DFT results

| crystal | symmetry | case | method | remark | substitution energy E_sub [eV] |
|---|---|---|---|---|---|
| Al6Cu | I4/mmm | Cu-site Ag, 1-in-5 replacement | LAK | doubtful: it includes the strain energy of another functional's geometry | 0.89 |
| Hg5Cd3Se8 | Pm | Cd-site Bi (site 1 of 3), 1-in-6 replacement | r2SCAN+D4 | - | 1.88 |